Computed values

rev-vdW-DF2 run on Cu(111) with adsorbed ZnI (remark: some starts fell apart, so it may be short-lived) finished: shortest interfacial Zn–Cu bond, adsorbate Zn to surface Cu = 2.48 angstrom, d_Zn–I of the adsorbed species = 2.44 angstrom